Computed values

According to DFT (r2SCAN), tetragonal Ge2Mo has a mean coefficient of linear thermal expansion at 1000 K of 10.2 ppm/°C and a mean coefficient of linear thermal expansion at 1300 K of 10.3 ppm/°C.
According to r²SCAN+U and HSE06, AsCoO6Sr (P312) has a wavenumber ν̃ of the most intense IR line of 423 cm⁻¹, an integrated intensity of the strongest infrared absorption band of 2101 km/mol, a total integrated IR intensity of 7080 km/mol and a frequency of the highest polar LO mode of 723 cm⁻¹.
According to DFT (r2SCAN), Sr2YRuO6 (P21/c) has a mass-specific heat capacity at 300 K of 0.446 J g⁻¹ K⁻¹.
According to DFT (r2SCAN), C15 ZrMo2 (Fd-3m) has an average on-site IFC (Zr) of 153 N/m and an average on-site IFC (Mo) of 206 N/m.
At the DFT (r2SCAN) level, AlIn2O6Sc (R3) shows an electronic part of the relative permittivity (ε_el) of 4.14, a lattice contribution to the static dielectric constant of 10.0, a refr. index of 2.03, a n_max − n_min of 0.065, a below-gap reflectance of 0.116 and an electronic polarizability of 13.7 Å³ per formula unit.
According to DFT (r2SCAN), AuCs3Ge4 (Pmmn) (temp. 300 K) has a κ_ph ∥ a of 0.36 W/mK, a b-direction phonon thermal conductivity k_ph of 0.28 W/mK and a c-axis lattice thermal conductivity of 0.59 W/mK.
According to DFT (r2SCAN), Gd2Ge2O7 (P41212) (temp. 600 K) has a cubic anharmonic force as a percentage of the harmonic force at classical thermal displacements of 21, a % of heat-carrying phonon scattering from 4ph processes of 18 and a coherences' conductivity κ_C as a percentage of total lattice thermal conductivity of 34.
According to DFT (r2SCAN), Zr2Ni2GaSb (I-42d) (remark: signs depend on the cell's orientation) has a piezoelectric tensor component e14 of -0.23 C/m² and a piezoelectric tensor component e36 of -0.20 C/m².
According to DFT (r2SCAN), ThRh2B2C (I4/mmm) has an electron–phonon mass-enhancement parameter λ of 0.26, a proportion of the total e-ph coupling strength λ carried by the three lowest-lying branches of 31 %, a T_c of 0.00 K, an anisotropic T_c of 0.00 K, an electronic heat capacity coefficient renormalised by electron-phonon coupling of 3.2 mJ/(K² mol of formula units) and an electronic density of states N(E_F) for both spin directions of 0.18 per eV per atom.
At the DFT (r2SCAN) level, BaZnPF (P4/nmm) shows an α_e of 1.10, an electron polaron stabilization energy of 41 meV, an effective mass of the electron polaron of 0.32 mₑ and an effective longitudinal optical phonon frequency of 37 meV.
At the r²SCAN+rVV10 and r²SCAN level, AgIn5Te8 (P-42m) (remark: signs depend on the cell's orientation) shows a piezoelectric modulus d14 of -8.7 pC/N and a piezoelectric modulus d36 of -7.3 pC/N.
At the r²SCAN+SOC level, Ba2CaGa2P4 (C2/m) (remark: The undoped crystal's own electrons and holes change the coefficient by 10 μV/K or more up to 10¹⁹ per cm³ at 600 K and up to 10²⁰ at 900 K, and the second set's often at heavier doping and lower temperature too. Those values, of which some even have their sign reversed, hang on the gap, and on giving electrons and holes the same relaxation time. r2SCAN usually makes a gap too narrow. HSE06 gives these bands a gap of 0.86 eV) shows an intrinsic charge-carrier density (n_i, 300 K) of 2.5e+15 per cm³, an intrinsic charge-carrier density (n_i, 600 K) of 9.6e+17 per cm³ and an intrinsic charge-carrier density (n_i, 900 K) of 9.3e+18 per cm³.
According to HSE06+SOC, CdCu2GeSeTe3 (Cm) has an intrinsic Seebeck coefficient along the direction of highest electrical conductivity at 300 K of -56 μV/K, an intrinsic Seebeck coefficient along the direction of highest electrical conductivity at 600 K of -133 μV/K, an intrinsic Seebeck coefficient along the direction of highest electrical conductivity at 900 K of -119 μV/K, an intrinsic thermopower along the second most conductive direction at 300 K of -393 μV/K, an intrinsic thermopower along the second most conductive direction at 600 K of -166 μV/K and an intrinsic thermopower along the second most conductive direction at 900 K of -93 μV/K.
At the r²SCAN+U level, B2BaMnO5 (P21/c) shows a √⟨u²⟩ per Cartesian component for Ba at 0 K of 0.037 angstrom, a √⟨u²⟩ per Cartesian component for Mn at 0 K of 0.044 angstrom, a √⟨u²⟩ per Cartesian component for B at 0 K of 0.054 angstrom and a √⟨u²⟩ per Cartesian component for O at 0 K of 0.061 angstrom.
According to HSE06+SOC, CB electrons in OS4Sr5 (I4) has a thermopower S with 1e+18 carriers/cm³ at 300 K of -511 μV/K, a thermopower S with 1e+19 carriers/cm³ at 300 K of -315 μV/K, a thermopower S with 1e+20 carriers/cm³ at 300 K of -137 μV/K and a thermopower S with 1e+21 carriers/cm³ at 300 K of -27 μV/K.
At the hybrid DFT (HSE06) level, Y2Zr2O5Se2 (I4/mmm) shows an electronic part of the relative permittivity (ε_el) of 5.13, a refr. index of 2.26, a n_max − n_min of 0.080, a below-gap reflectance of 0.150 and an electronic polarizability of 26.5 Å³ per formula unit.
At the DFT (r2SCAN) level, GeS2 (I-42d) shows a % change in a per 1% change in cell volume of 0.57 and a linear strain along c (%) per 1% increase in volume of -0.13.
According to DFT (r2SCAN), Mg2GaO2(BO3) (Pbam) (remark: without LO-TO splitting) has an ω_max(Γ) of 1377 cm⁻¹.
According to HSE06+SOC, CB electrons in stephanite (Ag5S4Sb) has a thermopower S with 1e+18 carriers/cm³ at 300 K of -331 μV/K, a thermopower S with 1e+19 carriers/cm³ at 300 K of -154 μV/K and a thermopower S with 1e+20 carriers/cm³ at 300 K of -67 μV/K.
At the r²SCAN+U level, La3FeO6 (Cmc21) shows an upper-bound estimate of the polarization reversal barrier E_b of 206 meV per atom, a polar double-well depth (upper bound) of 206 meV per atom, an upper limit on the intrinsic ferroelectric switching field E_sw of 149 MV/cm and an excess energy of the non-polar reference phase over the polar crystal of 206 meV per atom.
According to DFT (r2SCAN), Ba2FO3Sc (I4mm) (remark: signs depend on the cell's orientation) has a r33 Pockels coefficient of -3.48 pm/V, a r51 Pockels coefficient of -1.88 pm/V and a r13 Pockels coefficient of -1.18 pm/V.
According to HSE06+SOC, CB electrons in BaMo2O12P2 (P21/c) (remark: The electrons are so heavy that they may hop rather than move in bands, which the calculation assumes) has a maximum PF/τ at 300 K of 11 ×10¹⁰ W/(m K² s), a maximum PF/τ at 600 K of 15 ×10¹⁰ W/(m K² s) and a maximum PF/τ at 900 K of 15 ×10¹⁰ W/(m K² s).
According to r²SCAN+SOC, CB electrons in Bi2S8Sn5 (P-3m1) (remark: The undoped crystal's own electrons and holes change the coefficient by 10 μV/K or more up to 10²⁰ per cm³ at 300 K, up to 10²⁰ at 600 K and up to 10²⁰ at 900 K, and the second set's often at heavier doping and lower temperature too. Those values, of which some even have their sign reversed, hang on the overlap, and on giving electrons and holes the same relaxation time. r2SCAN can close a real gap. HSE06 gives these bands no gap) has a thermopower S with 1e+18 carriers/cm³ at 600 K of 36 μV/K, a thermopower S with 1e+19 carriers/cm³ at 600 K of 35 μV/K, a thermopower S with 1e+20 carriers/cm³ at 600 K of 25 μV/K and a thermopower S with 1e+21 carriers/cm³ at 600 K of -53 μV/K.
According to DFT (r2SCAN), O12P3TaTi (R3c) has a frequency of the highest polar LO mode of 1270 cm⁻¹.